{"formula": "Cu3InY2O6", "sg": "C2/m, monoclinic", "xc": "SOGGA", "remark": "doubtful: it includes the strain energy of another functional's geometry", "ΔHf [eV atom⁻¹]": -1.9}
{"formula": "L12 Ni3Sn", "sg": "Pm-3m", "xc": "LDA", "DOS within ~0.2 eV of EF [states/eV per atom]": 0.706, "average electron speed at the Fermi level [10⁵ m/s]": 1.413}